Calculated properties

Compound & Space group & Functional & Result & experiment \\
\hline
V2Re2OsSi & P-3m1 & r2SCAN & crystal density 14.31 g/cm³; cohesive energy E$_{c}$ 6.64 eV/atom; density of states at the Fermi level 0.164 per eV per atom & - \\
tetragonal thallium tin telluride Tl$_{4}$SnTe$_{3}$ & I4/mcm, no. 140 & r²SCAN+rVV10 & crystal density 8.58 g/cm³; decomposition energy (negative if stable) -2 meV/atom; cohesive energy E$_{c}$ 2.86 eV/atom & density = 8.53 g/cm³ (tetragonal, directly measured) \\
monoclinic Y$_{2}$O$_{2}$(C$_{2}$O$_{4}$) & C2/m, no. 12 & r2SCAN & crystal density 4.12 g/cm³; decomposition energy (negative if stable) 141 meV/atom; cohesive energy E$_{c}$ 6.62 eV/atom & - \\
rhombohedral Hf$_{2}$BCl$_{2}$ & R$\bar{3}$m, no. 166 & r²SCAN+rVV10 & crystal density 7.85 g/cm³; decomposition energy (negative if stable) -82 meV/atom; cohesive energy E$_{c}$ 6.08 eV/atom; density of states at the Fermi level 0.20 per eV per atom & - \\
hexagonal Li-Pt compound Li$_{2}$Pt & P6/mmm, no. 191 & r2SCAN & crystal density 8.68 g/cm³; cohesive energy E$_{c}$ 3.50 eV/atom; density of states at the Fermi level 0.219 per eV per atom & - \\
orthorhombic RbHIBr & Ima2, no. 46 & r²SCAN+rVV10 & crystal density 3.69 g/cm³; decomposition energy (negative if stable) 10 meV/atom; cohesive energy E$_{c}$ 2.54 eV/atom & - \\
glaserite-type thallium molybdate & P$\bar{3}$m1, no. 164 & r2SCAN & crystal density 6.83 g/cm³; decomposition energy (negative if stable) 9 meV/atom; cohesive energy E$_{c}$ 4.69 eV/atom & - \\
HfFeRu2 & Fm-3m & r2SCAN & crystal density 12.04 g/cm³; decomposition energy (negative if stable) 83 meV/atom; cohesive energy E$_{c}$ 6.25 eV/atom; density of states at the Fermi level 0.66 per eV per atom & - \\